Compound & Symmetry & Theory & Remark & Result \\
\hline
BaSrCd4N4 & C2/m & HSEsol & - & reciprocal of the direction-averaged inverse hole effective mass 0.224 mₑ; formation energy referenced to the P-3m1 phases of SrCd$_{2}$N$_{2}$ and BaCd$_{2}$N$_{2}$ 10.72 meV/atom \\
In$_{4}$Ca$_{2}$SO$_{7}$ & R3m, no. 160 & GGA-PBEsol & - & reciprocal of the direction-averaged inverse hole effective mass 0.910 mₑ; isotropic shear modulus μ (Hill approximation) 31.95 GPa; modulus of elasticity (Hill average) 87.12 GPa; highest phonon frequency at q = 0 for the cell used in the calculation 555.9 cm^-1; formation energy referenced to the Fd-3m phases of CaIn$_{2}$O$_{4}$ and CaIn$_{2}$S$_{4}$ 42.78 meV/atom; ν$_{VRH}$ 0.363 \\
Zn2AsI & I-42d & r²SCAN & doubtful & reciprocal of the direction-averaged inverse hole effective mass 0.304 mₑ \\
RhMgLiH$_{6}$ & F-43m, no. 216 & GGA-PBEsol & - & reciprocal of the direction-averaged inverse hole effective mass 0.564 mₑ; isotropic shear modulus μ (Hill approximation) 42.04 GPa; modulus of elasticity (Hill average) 102.0 GPa; elastic stiffness coefficient c$_{11}$ 108.9 GPa; elastic stiffness coefficient c$_{12}$ 34.62 GPa \\